Computed values

compound; symmetry; case; theory; result; measured
tetragonal Li₃Ni₂In₃; I-42d, no. 122; spin-unpolarized; r2SCAN; "ρ_calc 6.48 g/cc; energy of cohesion 2.91 eV atom⁻¹; DOS at EF 0.37 per eV per atom"; -
ScMn6Ge6; P6/mmm; -; r2SCAN; "ρ_calc 7.32 g/cc; ΔE vs. competing phases 0 meV per atom; energy of cohesion 3.88 eV atom⁻¹; DOS at EF 0.23 per eV per atom"; -
cubic K₄BaU₃O₁₂; Im-3m, no. 229; -; r2SCAN+rVV10; "ρ_calc 5.86 g/cc; ΔE vs. competing phases 37 meV per atom; energy of cohesion 5.92 eV atom⁻¹"; -
W3O8; Cmmm; -; r2SCAN; "ρ_calc 8.98 g/cc; ΔE vs. competing phases 54 meV per atom; energy of cohesion 6.47 eV atom⁻¹; DOS at EF 0.25 per eV per atom"; -
cubic Co₈PdS₈; Fm-3m, no. 225; -; r2SCAN; "ρ_calc 5.64 g/cc; ΔE vs. competing phases 53 meV per atom; energy of cohesion 4.28 eV atom⁻¹; DOS at EF 0.42 per eV per atom"; -
tetragonal RbFe(CO₃)₂; P-42₁m, no. 113; -; r2SCAN; "ρ_calc 2.87 g/cc; ΔE vs. competing phases 53 meV per atom; energy of cohesion 5.37 eV atom⁻¹"; -
LuRhAl; Pnma; -; r2SCAN; "ρ_calc 9.30 g/cc; ΔE vs. competing phases -40 meV per atom; energy of cohesion 5.44 eV atom⁻¹; DOS at EF 0.49 per eV per atom"; -
tetragonal Nb₂OsB₂; P4/mnc, no. 128; -; r2SCAN; "ρ_calc 11.06 g/cc; ΔE vs. competing phases 24 meV per atom; energy of cohesion 7.34 eV atom⁻¹; DOS at EF 0.45 per eV per atom"; -
TiCuAl; Cmcm; -; PBE; "ρ_calc 5.21 g/cc; energy of cohesion 4.41 eV atom⁻¹; DOS at EF 0.63 per eV per atom"; -
ScNi3Rh3B3; P63mc; -; r2SCAN; "ρ_calc 8.48 g/cc; energy of cohesion 5.77 eV atom⁻¹; DOS at EF 0.374 per eV per atom"; -
hexagonal Lu₆VSb₂; P-62m, no. 189; -; r2SCAN; "ρ_calc 9.54 g/cc; energy of cohesion 4.53 eV atom⁻¹; DOS at EF 0.425 per eV per atom"; -
tetragonal ScAu₂Si₂; I4/mmm, no. 139; -; r2SCAN; "ρ_calc 9.36 g/cc; energy of cohesion 4.44 eV atom⁻¹; DOS at EF 0.25 per eV per atom"; -
tetragonal Zr₂Te; P4/nmm, no. 129; -; r2SCAN+D4; "ρ_calc 6.90 g/cc; ΔE vs. competing phases 78 meV per atom; DOS at EF 0.43 per eV per atom"; -
tetragonal VSb₂; I4/mcm, no. 140; -; r2SCAN; "ρ_calc 7.62 g/cc; ΔE vs. competing phases 105 meV per atom; energy of cohesion 3.34 eV atom⁻¹; DOS at EF 0.46 per eV per atom"; -
Co2Be7Si2; R3m; -; PBE; "ρ_calc 4.05 g/cc; ΔE vs. competing phases 33 meV per atom; energy of cohesion 4.31 eV atom⁻¹"; -
hexagonal BaFe₂O₄; P6₃22, no. 182; -; r2SCAN+U; "ρ_calc 4.56 g/cc; ΔE vs. competing phases 31 meV per atom"; BaFe2O4 (hexagonal, P63/mmc): density = 4.78 g/cm³ (298 K, X-ray)
triclinic Co₄F₁₁; P1, no. 1; -; r2SCAN+U; ρ_calc 3.77 g/cc; -
tetragonal HgI; I4/mmm, no. 139; -; r2SCAN+D4; "ρ_calc 7.50 g/cc; ΔE vs. competing phases -41 meV per atom"; density = 7.7 g/cm³ (tetragonal)
orthorhombic Bi₂ONI; Cccm, no. 66; -; r2SCAN+D4; "ρ_calc 8.69 g/cc; ΔE vs. competing phases 118 meV per atom"; -
wolframite-type GaTaO₄; -; -; r2SCAN+rVV10; "ρ_calc 8.28 g/cc; ΔE vs. competing phases -25 meV per atom; energy of cohesion 6.54 eV atom⁻¹"; -
monoclinic FeGe₂I₆; C2/m, no. 12; -; r2SCAN+rVV10; "ρ_calc 4.97 g/cc; ΔE vs. competing phases 84 meV per atom; energy of cohesion 2.66 eV atom⁻¹"; -
Re4CoAl4; I4mm; -; r2SCAN; "ρ_calc 12.32 g/cc; ΔE vs. competing phases 31 meV per atom; energy of cohesion 5.82 eV atom⁻¹; DOS at EF 0.31 per eV per atom"; -
NbVCN; R3m; -; r2SCAN; "ρ_calc 7.06 g/cc; ΔE vs. competing phases 135 meV per atom; energy of cohesion 6.74 eV atom⁻¹; DOS at EF 0.42 per eV per atom"; -
cubic Mg₄Rh₇P₆; Im-3m, no. 229; -; r2SCAN; "ρ_calc 6.89 g/cc; ΔE vs. competing phases -15 meV per atom; energy of cohesion 4.68 eV atom⁻¹; DOS at EF 0.26 per eV per atom"; -
orthorhombic La₃RhPtAu₄; Amm2, no. 38; -; r2SCAN; "ρ_calc 11.60 g/cc; ΔE vs. competing phases 42 meV per atom; energy of cohesion 4.94 eV atom⁻¹; DOS at EF 0.48 per eV per atom"; -
orthorhombic Ti₃NbSb₂; Immm, no. 71; -; PBE; "ρ_calc 6.90 g/cc; ΔE vs. competing phases -7 meV per atom; energy of cohesion 5.15 eV atom⁻¹; DOS at EF 0.69 per eV per atom"; -
tetragonal EuLu₃Al₄; I4/mmm, no. 139; -; r2SCAN; "ρ_calc 7.26 g/cc; ΔE vs. competing phases 56 meV per atom; energy of cohesion 4.06 eV atom⁻¹; DOS at EF 0.45 per eV per atom"; -
tetragonal Co₈Si; I4/mmm, no. 139; -; r2SCAN; "ρ_calc 8.51 g/cc; ΔE vs. competing phases 55 meV per atom; energy of cohesion 4.77 eV atom⁻¹; DOS at EF 0.65 per eV per atom"; -
rhombohedral Li₂Ni₃AsO₈; R-3, no. 148; -; r2SCAN+U; "ρ_calc 4.87 g/cc; ΔE vs. competing phases 15 meV per atom"; -
orthorhombic NaLiCrO₄; Cmcm, no. 63; -; PBE; "ρ_calc 2.65 g/cc; ΔE vs. competing phases 17 meV per atom; energy of cohesion 4.76 eV atom⁻¹"; -
orthorhombic Tl₂AgVS₄; Fddd, no. 70; -; r2SCAN+rVV10; "ρ_calc 5.75 g/cc; ΔE vs. competing phases -16 meV per atom; energy of cohesion 3.79 eV atom⁻¹"; -
Ti3Zn2B5; R-3m; -; PBE; "ρ_calc 5.18 g/cc; energy of cohesion 5.74 eV atom⁻¹; DOS at EF 0.25 per eV per atom"; -